First-principles data

WC (P-6m2), WC-type structure, in tension along [0001], other stresses relaxed | DFT-r2SCAN | interatomic distance of the most elongated W-C neighbor pair at 12.5% strain in tension 2.295 Å